DFT results

## LaNiGe in P63/mmc, (11-20) face, 8.2 Å thick film
r²SCAN results
mean distance to the nearest neighbour: 2.558 Å
distance between the film's outermost nuclei: 6.387 Å
shortest distance between two atoms: 2.328 Å

## HgZn4SeTe4 in R3m, (11-20) surface, 4.3 Å film
PET-OMat-S+D3(BJ) (machine-learned potential) results
surface energy: 0.3 J/m2

## Ni2AgCuAl6 in P3m1, (11-20) face, 6.2 Å thick film
HSE results
work function: 4.6 eV

## TaPt2 in I4/mmm, (001) surface, 8.4 Å film
PET-MAD-S 1.6 (machine-learned potential) results
surface energy: 2.3 J/m2

## Ba2Pt in R-3m, (11-20) face, 11.3 Å thick film
HSE results
remark: doubtful: it includes the strain energy of another functional's geometry
surface energy: 0.5 J/m2

## BeZnS2 in Pna21, (100) face, 9.3 Å thick film
GGA-PBEsol results
surface energy: 0.6 J/m2

## In5As4Sb in Cm, neutral In vacancy (next to 4 As), 30-atom cell
r²SCAN results
mean outward shift of the defect site's first shell of neighbours: -0.255 Å
largest shift of a host atom: 0.317 Å

## ordered Pt2Ge0.2Si0.8 in P-1, Ga_Si (site 2 of 2), substituted fraction x = 1/8
HSE results
density of states within about 0.4 eV of the Fermi level: 0.184 states/eV per atom

## ordered Hf0.5Ti0.5S2, Ta_Hf in a sheet, substituted fraction x = 1/6
GGA-PBEsol results
remark: doubtful
work function: 5.5 eV

## Rb2PdH4 in I4/mmm, (100) face, 15.0 Å thick film
HSE results
computed band gap: 3.6 eV

## cubic cesium potassium antimonide, (110) face, 9.1 Å thick film
r²SCAN results
electron affinity: 2.2 eV
observed: CsK2Sb (Fm-3m): electron affinity 1.1 eV

## AgCuSb in P4/nmm, (001) face, 12.6 Å thick film
r²SCAN results
remark: doubtful
density of states within about 0.2 eV of the Fermi level: 0.447 states/eV per atom